| compound | space group | method | remark | result |
|---|---|---|---|---|
| KCdFCl$_2$ | P2$_1$/m | PBEsol+D3 | doubtful: it includes the strain energy of another functional's geometry | energy of formation -1.94 eV/atom |
| SrVO$_3$ | P2$_1$/m | HSEsol | - | largest spin moment on one atom 0.801 μB |